Computed values

GeS2 (space group P3121), +1.5% biaxial strain in the (0001) plane | PBEsol | energy relative to the unstrained cell: 1.814 meV/atom | mean in-plane stress, positive in tension: 0.833 GPa
CuAu-ordered Ga0.5Al0.5N (space group P-4m2, tetragonal), shear strain of +1.12% between the [100] and [001] directions | r2SCAN-L | energy relative to the unstrained cell: 0.723 meV/atom | shear stress: 1.899 GPa